Calculated properties

crystal & space group & system & functional & remark & result \\
\hline
Ni2GeO4 & Fd-3m & neutral H interstitial, 28-atom cell, from the pure elements & r²SCAN+rVV10 & doubtful: it includes the strain energy of another functional's geometry & formation enthalpy 2.14 eV \\
SnGe$_4$Si$_7$ & Cm, no. 8 & - & DFT-PBE & - & calculated largest gap near E$_F$ 0.227 eV; calculated electronic gap between occupied and empty levels 0.227 eV \\
zinc silicon nitride & R3m, no. 160 & (11$\bar{2}$0) surface plane, 6.1 Å film & vdW-DF-cx & doubtful: it includes the strain energy of another functional's geometry & γ$_{surf}$ 1.60 J m⁻² \\
cubic aluminium nitride & F$\bar{4}$3m, no. 216 & neutral Li at an interstitial site, 32-atom cell & MS2 & doubtful & total spin moment m$_s$ of the cell 0.207 μ_B; maximum local spin moment 0.002 μ_B \\
NaLiO$_4$ & P2/m, no. 10 & (110) surface plane, 10.2 Å film & DFT-PBEsol & - & electron work function 4.74 eV \\
Na$_2$TaNbO$_6$ & P4/mmm, no. 123 & - & DFT-HSE06 & - & calculated bandgap 3.24 eV \\
ScAlN$_2$ & P3m1, no. 156 & neutral Cu at an interstitial site, 36-atom cell, from the pure elements & DFT-PBE & - & formation enthalpy 4.01 eV \\
Na2BaMgPNO8 & P3 & - & DFT-PBE & - & ε$_∞$ (isotropic average) 2.865; n$_∞$ (orientational average) 1.692; birefringence (n$_e$ − n$_o$) -0.012 \\